Computed values

K2Au2Se3S (Amm2) was studied in r2SCAN+D3(BJ) (remark: doubtful: it includes the strain energy of another functional's geometry), where its mixing energy relative to KAuSe<sub>2</sub> and KAuS<sub>2</sub> in the P4/mbm structure equals 3.627 meV per atom.

BaSbAs (Amm2) (at 3 GPa) was studied in rMS-RPBEl (remark: doubtful), where its density of electronic states g(E) within roughly 0.2 eV on either side of the Fermi level equals 0.277 states/eV per atom.

GaAl<sub>2</sub>As<sub>3</sub> (Immm) was studied in HSE06 (remark: without LO-TO splitting), where its highest-frequency Γ mode without LO–TO splitting equals 237 cm^-1.

Within LDA, BaSrZnGa (R3m) is found to have a formation enthalpy of -0.3 eV atom⁻¹.

Within r2SCAN, Ta4Au (Fmmm) is found to have a volume of 18 Å^3/atom.

Within TM, Ac<sub>4</sub>N<sub>2</sub>O<sub>3</sub> (C2/m) is found to have a volume of 21 Å^3/atom.

Hf2TiRh9 (P-3m1) was studied in PBEsol, where its B<sub>0</sub> equals 250 GPa.

Ag<sub>2</sub>GeSeTe (P2<sub>1</sub>/m) was studied in r2SCAN, where its formation enthalpy equals -0.1 eV atom⁻¹.

Within r2SCAN, MgSe<sub>2</sub> (Pnnm) (on the lattice of MgTe2) is found to have an average distance from each atom to its closest neighbor of 2.635 angstrom and an avg. NN distance at the Se site (4 neighbors) of 2.869 angstrom.

FePd<sub>2</sub>Pt (Fmmm) was studied in r2SCAN, where its volume equals 15 Å^3/atom.

Within HSE06, MoCo<sub>2</sub>B<sub>2</sub> (I4/mmm) (remark: doubtful: it includes the strain energy of another functional's geometry) is found to have a formation enthalpy of 0.0 eV atom⁻¹.

WMoO<sub>6</sub> (R3m) was studied in AM05, where its Hill-averaged shear modulus G<sub>H</sub> equals 36.63 GPa, its Young's modulus (Voigt–Reuss–Hill average) equals 101.1 GPa, its elastic stiffness constant C<sub>11</sub> equals 210.7 GPa, its elastic stiffness constant C<sub>12</sub> equals 115.4 GPa and its elastic stiffness constant C<sub>13</sub> equals 101.5 GPa.